Crystal	Symmetry	Case	Theory	Remark	Electron affinity (EA) [eV]	measured
Mo2 S5 Se3 W2	-	two-dimensional crystal	LAK	doubtful	3.72	-
Al5 Ga1 Sb6(010) surface	Cm, #8	19.8 Å thick film	HSE06@PBE	-	3.82	-
aluminium antimonide (AlSb)	-	(110) face, 8.7 Å thick film	LAK	-	3.79	electron affinity 3.65 eV (single crystal, (110) face, photoelectric threshold minus gap)
Li4 O4 W1(101) surface	I4/m, #87	8.7 Å thick film	DFT (PBEsol)	-	2.12	-
Ge1 Se1 Sn1 Te1(112̄0) surface	R3m, #160	6.3 Å thick film	rev-vdW-DF2	-	4.09	-
β-trigermanium tetranitride(0001) surface	-	6.2 Å thick film	DFT (PBE)	-	5.20	-
Hf1 O4 Sn1(110) surface	I4₁md, #109	4.8 Å thick film	DFT (PBE)	-	5.45	-
Pb1 S2 Sn1(110) surface	Pmc2₁, #26	14.8 Å thick film	DFT (PBE)	-	3.54	-
Si1 Sn1(100) surface	Imm2, #44	hydrogen-terminated film, 6.3 Å thick	revPBE+D3(BJ)	-	3.06	-
rutile germanium(IV) oxide(101) surface	-	9.7 Å thick film	r2SCAN meta-GGA	-	5.52	-
Al2 Ga1 P3(112̄0) surface	P3m1, #156	3.9 Å thick film	DFT (PBE)	-	3.78	-
S3 Sb4 Se3	-	two-dimensional crystal	HSE06 hybrid DFT	-	4.23	-
rock-salt ScN	Fm-3m	(001) surface, 11.3 Å film	DFT (PBE)	-	3.52	-
wurtzite aluminum monophosphide(101̄0) surface	P6₃mc, #186	6.7 Å thick film	PBE+D3(BJ)	-	3.94	-
WMoTe4	Pmmn	sheet, 2 layers	HSE06 hybrid DFT	-	3.62	-
CsCl-type CsI	Pm-3m	(110) surface, 13.2 Å film	HSE06@PBE	-	1.38	CsI (Pm-3m): electron affinity 0.1 eV